Q: What does transition-state theory on HSE06-D3(BJ)//r²SCAN+rVV10 with a ωB97M-V cluster correction give for the reaction Cl* + H* → HCl(g) (recombinative desorption) at two bonded surface atoms (Si-Cl and Si-H) on hydrogen-passivated silicon (110) surface outside the reaction site (slab model with a 1.25 nm² lateral cell) (remark: r2SCAN+rVV10 missed its lab check on barriers; the products lie above the transition state)?
A: The common logarithm of the reaction rate constant over the barrier (s⁻¹) at T = 400 °C is -7.3, the common logarithm of the reaction rate constant over the barrier (s⁻¹) at T = 600 °C is -2.5, the common logarithm of the reaction rate constant over the barrier (s⁻¹) at T = 800 °C is 0.6 and the common logarithm of the reaction rate constant over the barrier (s⁻¹) at T = 1000 °C is 2.7.

Task: estimate the transition-state theory on RPBE//r²SCAN+rVV10 result for the reaction H* + H* → H2(g) (recombinative desorption) at neighbouring atoms of two dimers in one row (Si-H and Si-H) on H-passivated Si(001)-(2×1) with one Sb atom immediately below the reaction site (slab model with a 2.36 nm² lateral cell) (remark: r2SCAN+rVV10 missed its lab check on barriers; its electronic state is in doubt).
Answer: common logarithm of the reaction rate constant over the barrier (s⁻¹) at T = 400 °C 3.3, common logarithm of the reaction rate constant over the barrier (s⁻¹) at T = 600 °C 5.6, common logarithm of the reaction rate constant over the barrier (s⁻¹) at T = 800 °C 7.0 and common logarithm of the reaction rate constant over the barrier (s⁻¹) at T = 1000 °C 8.0

Task: estimate the transition-state theory on HSE06-D3(BJ)//r²SCAN+rVV10 result for the reaction H* + H* → H2(g) (recombinative desorption) at neighbouring atoms of two dimers in one row (Si-H and Si-H) on otherwise adsorbate-free Si0.75Ge0.25(001)-2×1 (slab model with a 2.41 nm² lateral cell) (remark: r2SCAN+rVV10 missed its lab check on barriers; one random arrangement of the alloy).
Answer: common logarithm of the reaction rate constant over the barrier (s⁻¹) at T = 400 °C -0.7, common logarithm of the reaction rate constant over the barrier (s⁻¹) at T = 600 °C 2.6, common logarithm of the reaction rate constant over the barrier (s⁻¹) at T = 800 °C 4.6 and common logarithm of the reaction rate constant over the barrier (s⁻¹) at T = 1000 °C 6.0

Q: What does transition-state theory on rev-vdW-DF2//r²SCAN+rVV10 give for the reaction CH3* + H* → CH2* + H2(g) (elimination from an adsorbed fragment; the group's H leaves with the other site's H) at two neighbouring top atoms (Ga-CH3 and Ga-H) on GaN(0001) with co-adsorbed H on surrounding sites (θ(H) = 3/4, in-plane cell area 1.05 nm²) (remark: not checked against measurements)?
A: The common logarithm of the reaction rate constant over the barrier (s⁻¹) at T = 700 °C is 0.3, the common logarithm of the reaction rate constant over the barrier (s⁻¹) at T = 900 °C is 2.3 and the common logarithm of the reaction rate constant over the barrier (s⁻¹) at T = 1100 °C is 3.7.